PET-OMat-S (machine-learned potential) predicts that Ni5Cd [P4/mmm] has a ΔHf of 0.10 eV/atom.

rev-vdW-DF2 gives Cu2CdHfSe2Te2 [Fmm2] (remark: doubtful: it includes the strain energy of another functional's geometry) a ΔHf of -0.39 eV/atom.

MS-B86bl predicts that LaYAg2 [Fm-3m] (remark: doubtful: it includes the strain energy of another functional's geometry) has a ΔHf of -0.33 eV/atom.

HSE06 gives Ba4AuGa [P4/mmm] a ΔHf of -0.37 eV/atom.

vdW-DF3-opt2 gives As3PS6 [Pm] (remark: doubtful: it includes the strain energy of another functional's geometry) a ΔHf of -0.19 eV/atom.

r2SCAN predicts that Hg3SSeTe [Cm] has a ΔHf of -0.21 eV/atom.

MS-B86bl predicts that Y6AlGaCN [F-43m] has a ΔHf of -0.75 eV/atom.

TM gives BaBe2PAs [I4mm] a ΔHf of -0.70 eV/atom.

r²SCAN+SOC predicts that Zr4PtGa [I422] has a ΔHf of -0.67 eV/atom.

RPA@r²SCAN predicts that RbNa2SbO4 [I-42m] has a ΔHf of -1.80 eV/atom.

PBEsol gives RuPtGa2 [P4/mmm] a ΔHf of -0.50 eV/atom.

rSCAN gives TaGe2 [P4/nmm] a ΔHf of -0.14 eV/atom.